Simulation summary

ordered Si<sub>1.5</sub>Ge<sub>0.5</sub>COS (space group P1) by DFT (PBE) => average distance d<sub>avg</sub> from Si to the 2 nearest atoms 1.722 Å